DFT results

Formula & Symmetry & System & Functional & Remark & Result \\
\hline
Si(110) with adsorbed H covering the rest of the surface & - & band of the bend of SiH bonded to three Si (8 modes per cell) beside the reacting site before the step GaCl3(g) → GaCl2* + Cl* (at two bonded surface atoms (bare Si and bare Si)), lateral cell size 1.3 nm² & DFT-PBEsol & - & intensity-weighted mean harmonic frequency 589 1/cm \\
amorphous HfO$_{2}$ slab bearing 6.7 OH per square nanometer of surface & - & band of the antisymmetric Hf-O stretch of O bonded to three Hf (mixed with the skeletal bend at Hf bonded to two Cl and four O; Hf-O stretch of O bonded to two Hf; one mode per cell) at the reacting site after the step O-H* + O-HfCl3* → (O)2HfCl2* + HCl (earlier: HfCl4 binds at O-H and loses Cl as HCl), lateral cell size 1.2 nm² & DFT-PBEsol & such values missed their lab check in r2SCAN+rVV10; one small patch, and a learned potential made the glass; the product may have lower forms & harmonic vibrational frequency 721 1/cm \\
α-cristobalite SiO$_{2}$(101) with a single-silanol density of 4.9 nm⁻² & - & band of the Si-O stretch of OH bonded to Al and Si (one mode per cell) at the reacting site after the step O-SiMe3* + AlMe3 → O-AlMe2* + SiMe4 (earlier: SiMe3(NMe2) binds at O-H and loses NMe2 as HNMe2), lateral cell size 1.6 nm² & DFT-PBEsol & such values missed their lab check in r2SCAN+rVV10; the product may have lower forms; less sure, as it couples to atoms that were held & harmonic vibrational frequency 812 1/cm \\
bare tungsten (110) substrate & - & band of the antisymmetric Mo-Cl stretch of Cl bonded to Mo and W (one mode per cell) at the reacting site after the step MoCl5 → MoCl4* + Cl*, lateral cell size 1.1 nm² & r2SCAN+rVV10 & such values missed their lab check in r2SCAN+rVV10; the product may have lower forms & harmonic vibrational frequency 306 1/cm \\
amorphous InGaZnO$_{4}$ slab bearing 6.9 OH per square nanometer of surface & - & band of the bend of OH bonded to Ga and In (the lower in wavenumber of 2 such; one mode per cell) at the reacting site after the step O-H* + O-MoO2Cl* → (O)2MoO2* + HCl (earlier: MoO2Cl2 binds at O-H and loses Cl as HCl), lateral cell size 1.2 nm² & DFT-PBEsol & such values missed their lab check in r2SCAN+rVV10; one small patch, and a learned potential made the glass; the product may have lower forms & harmonic vibrational frequency 792 1/cm \\
hydroxylated alpha-Al$_{2}$O$_{3}$ (1$\bar{1}$02) carrying 4.1 × 10¹⁴ terminal and 4.1 × 10¹⁴ bridging OH per cm² & - & band of the Al-O stretch of OH bonded to Al (one mode per cell) at the reacting site before the step O-H* + SiMe3(NMe2) → O-SiMe3* + HNMe2, lateral cell size 1.2 nm² & DFT-PBEsol & such values missed their lab check in r2SCAN+rVV10 & harmonic vibrational frequency 639 1/cm \\
β-Si$_{3}$N$_{4}$(0001) with NH$_{2}$ and NH coverages of 6.0 and 6.0 nm⁻² & - & band of the N-H stretch of hydrogen-bonded NH2 bonded to Si (the lower in wavenumber of 2 such; one mode per cell) at the reacting site before the step N-Hf(NH2)(NMe2)2* + NH3 → N-Hf(NH2)2(NMe2)* + HNMe2 (earlier: Hf(NMe2)4 binds at N-H and loses NMe2 as HNMe2, then NH3 replaces the grafted group's NMe2 with NH2, releasing HNMe2), lateral cell size 1.5 nm² & rev-vdW-DF2 & such values missed their lab check in r2SCAN+rVV10 & harmonic vibrational frequency 3179 1/cm \\
2H-WSe$_{2}$ & - & Nb substitutional on W complexed with an O substitutional on Se (Nb$_{\mathrm{W}}$–O$_{\mathrm{Se}}$), 2H polytype, at the measured lattice, charge -1, Cs symmetry, local vibrational mode: the 2nd highest of 5 & RPBE & - & harmonic frequency 477 1/cm \\
2H-MoS$_{2}$ & P6$_{3}$/mmc & N substitutional on S complexed with a Ti substitutional on Mo (N$_{\mathrm{S}}$–Ti$_{\mathrm{Mo}}$), 2H polytype, at the measured lattice, charge -1, Cs symmetry, local vibrational mode: the highest of 5 & hybrid DFT (HSE06) & - & harmonic frequency 635 1/cm \\
bare Mo(110) & - & band of the C-H stretch of CH3 bonded to Mo and Si (the highest in wavenumber of 3 such; 2 modes per cell) at the reacting site before the step F* + SiMe3* → SiMe3F (earlier: SiMe3F dissociates at its bond to F), 1.1 nm² cell & rev-vdW-DF2 & such values missed their lab check in r2SCAN+rVV10 & intensity-weighted mean harmonic frequency 2944 1/cm \\
clean GaAs(110) & - & band of the rock of CH3 bonded to N (mixed with the umbrella of CH3 bonded to Si; the higher in wavenumber of 2 such; one mode per cell) at the reacting site after the step SiMe3(NMe2) → SiMe3* + NMe2*, lateral cell size 1.4 nm² & DFT-PBEsol & the product may have lower forms & harmonic vibrational frequency 1219 1/cm \\
4H-SiC & - & Mg substitutional on Si complexed with a C vacancy (Mg$_{\mathrm{Si}}$–V$_{\mathrm{C}}$), 4H polytype, charge 0, Cs symmetry, local vibrational mode: the 2nd highest of 3, mostly of atoms other than the defect's Mg, in a phonon gap & DFT (r2SCAN) & its lab check passed, but had no case like this & harmonic frequency 698 1/cm; vibrational frequency in the harmonic approximation with magnesium-26 rather than magnesium-24 in the defect center 696 1/cm \\
Ge & - & substitutional B atom complexed with a substitutional P atom (B$_{\mathrm{Ge}}$–P$_{\mathrm{Ge}}$), at the measured lattice, charge 0, C3v symmetry, local vibrational mode: the highest of 4, 2-fold degenerate & DFT-PBEsol & - & harmonic vibrational frequency (64-site supercell, single k-point) 527 1/cm \\
ZnO & - & Al substitutional on Zn complexed with a Sn substitutional on Zn (Al$_{\mathrm{Zn}}$–Sn$_{\mathrm{Zn}}$), charge +1, Cs symmetry, local vibrational mode: the 3rd highest of 7 & DFT (r2SCAN) & its lab check passed, but had no case like this; the structure may be metastable in r2SCAN & harmonic frequency 691 1/cm \\
bare tantalum (110) substrate & - & band of the bend of CH bonded to two C and Ta (the lower in wavenumber of 2 such; one mode per cell) at the reacting site after the step RuCp2 → Ru(C5H5)* + C5H5*, lateral cell size 1.2 nm² & rev-vdW-DF2 & such values missed their lab check in r2SCAN+rVV10; the product may have lower forms & harmonic vibrational frequency 592 1/cm \\
clean TiN(100) & - & band of the C-H stretch of CH3 bonded to Si (2 modes per cell) at the reacting site after the step SiMe3Cl → SiMe3* + Cl*, lateral cell size 1.2 nm² & DFT-PBEsol & such values missed their lab check in r2SCAN+rVV10; the product may have lower forms & intensity-weighted mean harmonic frequency 2970 1/cm \\
bare aluminum (111) substrate & - & band of the C-C stretch of CH bonded to two C (the 2nd highest in wavenumber of 4 such; 2 modes per cell) at the reacting site after the step RuCp2 → Ru(C5H5)* + C5H5*, lateral cell size 1.1 nm² & DFT-PBEsol & such values missed their lab check in r2SCAN+rVV10; the product may have lower forms & intensity-weighted mean harmonic frequency 1353 1/cm \\
AlAs & - & O substitutional on As complexed with an Al vacancy (O$_{\mathrm{As}}$–V$_{\mathrm{Al}}$), charge -2, C3v symmetry, local vibrational mode: the 2nd highest of 4 & DFT (r2SCAN) & may lie within the host's longitudinal optical band & harmonic frequency 410 1/cm; harmonic vibrational frequency (64-site supercell, single k-point) 410 1/cm \\
hexagonal La$_{2}$O$_{3}$ & - & Hf substitutional on La complexed with a Si substitutional on La (Hf$_{\mathrm{La}}$–Si$_{\mathrm{La}}$), charge +2, at a 4-fold site of O, C1 but nearly Cs symmetry, local vibrational mode: the highest of 4 found about its light atoms, mainly a stretch of O-Si & DFT (r2SCAN) & its lab check passed, but had no case like this & harmonic frequency 883 1/cm; harmonic LVM frequency ω with ³⁰Si instead of ²⁸Si as the defect Si atom 869 1/cm; harmonic wavenumber after ¹⁶O → ¹⁸O isotopic substitution of one oxygen atom 1.64 Å from the defect's silicon 863 1/cm \\
bare ruthenium (0001) substrate & - & band of the C-C stretch of CH bonded to two C, Pt and Ru (mixed with the bend of CH bonded to two C, Pt and Ru; the lower in wavenumber of 2 such; 2 modes per cell) at the reacting site after the step Pt(MeCp)Me3 → C9H15Pt* + H* (Pt(MeCp)Me3 dissociates at a C-H bond of the ring's methyl), lateral cell size 1.0 nm² & rev-vdW-DF2 & such values missed their lab check in r2SCAN+rVV10; the product may have lower forms & intensity-weighted mean harmonic frequency 931 1/cm \\
HfZrO$_{4}$ & Pc & W substitutional on Hf complexed with interstitial H (W$_{\mathrm{Hf}}$–H$_{\mathrm{i}}$), polar orthorhombic phase, Hf and Zr in alternate (001) planes, charge 0, C1 symmetry, local vibrational mode: the 3rd highest of 3 & DFT (r2SCAN) & - & harmonic frequency 1209 1/cm; wavenumber ν̃ in the harmonic approximation for ²H on the defect's H site 880 1/cm \\
InP & - & P antisite on the In site complexed with a P antisite on the In site (P$_{\mathrm{In}}$–P$_{\mathrm{In}}$), charge -2, C1 symmetry, local vibrational mode: the 2nd highest of 10 found about its light atoms & HSE06 at r2SCAN's lattice & further local modes may be missing & harmonic vibrational frequency (64-site supercell, single k-point) 477 1/cm \\
quartz-type GeO$_{2}$ & - & Al substitutional on Ge complexed with a Si substitutional on Ge (Al$_{\mathrm{Ge}}$–Si$_{\mathrm{Ge}}$), charge -1, C1 symmetry, local vibrational mode: the 11th highest of 11, in a phonon gap & DFT (r2SCAN) & its lab check passed, but had no case like this; may lie within the host's longitudinal optical band & harmonic frequency 348 1/cm; harmonic LVM frequency ω with ³⁰Si instead of ²⁸Si as the defect Si atom 347 1/cm \\
Si$_{0.5}$Ge$_{0.5}$(100) surface with OH on the dimer Si and H on the dimer Ge, in a zigzag pattern along each row & - & band of the bend of GeH bonded to Ge and two Si (the lower in wavenumber of 2 such; one mode per cell) at the reacting site after the step O-H* + MoO2Cl2 → O-MoO2Cl* + HCl, lateral cell size 1.2 nm² & rev-vdW-DF2 & one random arrangement of the alloy; the product may have lower forms & harmonic vibrational frequency 520 1/cm \\